crystal  functional  result
InGaAs2(100) (P-4m2) [zincblende (110)]/Ba2NF(10-14) (R-3m)  r²SCAN+rVV10 with HSE06 band edges  valence-band edge of InGaAs2 above that of Ba2NF 0.456 eV; conduction-band edge of InGaAs2 above that of Ba2NF -0.824 eV
ThO2(111) (Fm-3m)/Si3N4(0001) (P6_3/m)  r²SCAN+rVV10 with HSE06 band edges  valence-band edge of ThO2 above that of Si3N4 -2.48 eV; conduction-band edge of ThO2 above that of Si3N4 -2.24 eV